Simulation summary

- amorphous ternary oxide containing indium and zinc in a mole ratio of 1 to 2, O atom (bonded to 1 In and 3 Zn; 2.91 Å from the defect) at an O vacancy holding one H (charge +1; as H on metal; the missing O was bonded to 3 In and 2 Zn; nearest metals Zn at 1.9 Å, In at 2.1 Å, In at 2.5 Å, In at 2.7 Å and Zn at 2.7 Å): r2SCAN (remark: such values missed their lab check; a learned potential made the glass) quadrupole coupling C_Q of ¹⁷O -1.48 MHz, field-gradient asymmetry η 0.55
- amorphous ternary oxide containing indium and gallium in a mole ratio of 1 to 5, O atom (bonded to 3 Ga at 1.83 to 1.95 Å), quenched sample no. 3, free of defects: LAK on r²SCAN geometries (remark: such values missed their lab check; a learned potential made the glass) quadrupole coupling C_Q of ¹⁷O 5.01 MHz